Calculated properties

We ran DFT (PBEsol) on Ag<sub>2</sub>Au<sub>2</sub>O<sub>4</sub>PbSn (C2, #5) (+0.5% biaxial strain in the (001) plane) and found that its energy difference ΔE with respect to the unstrained lattice is 0.177 meV atom⁻¹ and its average of the two in-plane principal stresses (tension taken as positive) is 0.338 GPa. We ran DFT (r2SCAN) on BrCl<sub>5</sub>N<sub>2</sub>Y<sub>4</sub> (Cm, #8) and found that its density ρ is 3.789 g cm⁻³, its mean NN distance is 2.518 Å, its length of lattice vector a is 15.85 Å, its b-axis length is 3.842 Å, its cell parameter along the c axis is 10.67 Å and its β (conventional cell) is 120.1 deg.